Task: estimate the r²SCAN+SOC result for Zr4CuSe4S4 (F-43m).
Answer: near-Fermi-level density of states (DOS, window half-width ≈ 0.4 eV) 0.305 states/eV per atom

Q: What does HISS give for LiNbO3-type LiReO<sub>3</sub>?
A: The near-Fermi-level density of states (DOS, window half-width ≈ 0.4 eV) is 0.337 states/eV per atom.

Q: What does DFT-PBEsol give for a substitutional Ag impurity at the Ru site in TaMoRu3Pt3 (P-6m2, no. 187) (site fraction 1/9)?
A: The near-Fermi-level density of states (DOS, window half-width ≈ 0.4 eV) is 0.622 states/eV per atom.

Q: What does r²SCAN-L give for TiMo<sub>3</sub>W<sub>2</sub>PtAl (Pm)?
A: The near-Fermi-level density of states (DOS, window half-width ≈ 0.4 eV) is 0.936 states/eV per atom and the ΔE<sub>mix</sub> vs. Pmm2 TiMo<sub>5</sub>PtAl and Pmm2 TiW<sub>5</sub>PtAl is 5.834 meV atom⁻¹.

Task: estimate the DFT-PBEsol result for a silver-on-palladium substitution in intermetallic CaPd<sub>2</sub>Zn<sub>2</sub> (P4/mbm) (sublattice concentration 1/12).
Answer: near-Fermi-level density of states (DOS, window half-width ≈ 0.4 eV) 0.351 states/eV per atom

Task: estimate the TM result for a zinc-on-platinum substitution in intermetallic NbMo<sub>5</sub>Pt<sub>2</sub> (P-4m2) (sublattice concentration 1/8).
Answer: near-Fermi-level density of states (DOS, window half-width ≈ 0.4 eV) 0.986 states/eV per atom

Task: estimate the DFT-r2SCAN result for Mo substituting for Fe (8-fold site) in Ti3VFe4 (P4/mmm) (1 in 16) (remark: doubtful).
Answer: near-Fermi-level density of states (DOS, window half-width ≈ 0.4 eV) 0.664 states/eV per atom, spin polarization P close to the Fermi level -10.31 %, total spin moment m<sub>s</sub> of the cell 8.905 μB and maximum local spin moment 2.317 μB

Q: What does HSEsol give for a niobium-on-rhodium substitution in intermetallic VRh (P4/mmm) (sublattice concentration 1/16)?
A: The near-Fermi-level density of states (DOS, window half-width ≈ 0.4 eV) is 0.546 states/eV per atom.

Task: estimate the r²SCAN+SOC result for a neutral missing palladium atom (next to 3 In and 9 Pd) in intermetallic Pd<sub>5</sub>In (R32) (24-atom supercell).
Answer: near-Fermi-level density of states (DOS, window half-width ≈ 0.4 eV) 0.832 states/eV per atom

Q: What does DFT-r2SCAN give for a neutral nitrogen interstitial in ordered Zr<sub>0.8</sub>Ti<sub>0.2</sub>C (R-3m) (30-atom supercell)?
A: The near-Fermi-level density of states (DOS, window half-width ≈ 0.4 eV) is 0.162 states/eV per atom.

Task: estimate the DFT-PBEsol result for a sulfur-on-oxygen substitution (next to 1 Mg and 3 Mo) in magnesium molybdenum oxide MgMo<sub>2</sub>O<sub>5</sub> (Cmcm) (sublattice concentration 1/30) (remark: doubtful: the cells may differ in a second way, such as a distortion that only some of them made, so their differences needn't come from the stated change).
Answer: near-Fermi-level density of states (DOS, window half-width ≈ 0.4 eV) 0.372 states/eV per atom

Task: estimate the DFT-r2SCAN result for Ge substituting for Ga in Nb2GaC MAX phase (P63/mmc) (1 in 8).
Answer: near-Fermi-level density of states (DOS, window half-width ≈ 0.4 eV) 0.400 states/eV per atom